First-principles data

Ti5CN4 (Immm), (010) surface, 8.5 Å film
functional: PET-OMat-S (machine-learned potential)
surface energy: 1.1 J/m²

RuCoNiAl3 (P3m1)
functional: PBE
density of states within about 0.4 eV of the Fermi level: 0.416 states/eV per atom
shear modulus (Hill average): 91.06 GPa
Young's modulus (Hill average): 233.8 GPa
elastic constant C11: 319.3 GPa
elastic constant C12: 118.6 GPa
elastic constant C13: 98.46 GPa